First-principles data

We ran optB88-vdW on the Ga₂AlAs₂Sb (112̄0) surface (space group P3m1) (6.3-Å-thick slab) and found that its electron affinity is 4.65 eV.

When the Si₉C (100) surface (space group Imm2) (3.7-Å-thick slab) is calculated with DFT (LDA), the electron affinity is 4.55 eV.

When the (001) surface of GeSiN2O (space group P21) (14.4 Å film) is calculated with DFT-PBEsol, the electron affinity is 3.77 eV.

We ran DFT-r2SCAN on the BaCdSbF (100) surface (space group P4/nmm) (6.8-Å-thick slab) and found that its electron affinity is 2.64 eV.